DFT results

Formula  Symmetry  Case  experimental value  Functional  Remark  Work function [eV]
Na2CdPb  F-43m  (110) surface, 8.0 Å film  -  WC  -  2.5
RhCuAl$_4$ (100)  I422  8.9 Å slab  -  DFT-LDA  -  4.4
TiTaAl$_6$ (010)  C2/m  9.5 Å slab  -  DFT (PBE)  -  4.4
TaS$_2$  -  two-dimensional structure  -  DFT (PBEsol)  -  5.9
Ni$_3$Al$_4$ (001)  C2/m  13.7 Å slab  -  DFT (PBE)  -  4.4
CoWP (010)  Pnma  3.8 Å slab  -  DFT-LDA  -  4.8
WSiC$_2$ (11-20)  R3m  7.7 Å slab  -  DFT (PBEsol)  -  4.7
ZrCuSiAs  P4/nmm  (100) surface, 5.5 Å film  -  DFT-LDA  -  4.8
W$_2$C (010)  Pbcn  9.1 Å slab  W2C (phase not stated): work function 3.8 eV  DFT (PBEsol)  -  4.5
TiMo$_2$Si$_6$ (001)  C222  12.9 Å slab  -  DFT (PBEsol)  -  4.4
SnO$_2$  -  P replacing O in a sheet, x_P = 12.5%  -  DFT-LDA  doubtful: the cells may be in different spin or electronic states, so their differences needn't come from the stated change  6.9
VPtSi  -  thin film exposing the (110) face, slab thickness of about 8 Å, indexed in the ordered cell, Si atoms nearest the surface replaced with Zr  -  DFT (PBEsol)  -  3.8
Cr  -  thin film exposing the (111) face, ~11 Å thick, outermost Cr replaced by Fe  -  DFT (PBEsol)  doubtful  4.4
Mn$_2$SbPSe$_6$  -  two-dimensional structure  -  PW91  doubtful  4.9
TaVH (010)  Fdd2  6.8 Å slab  -  DFT (PBE)  -  4.4
GaAlSb$_2$ (010)  Cm  5.6 Å slab  -  DFT-LDA  -  4.5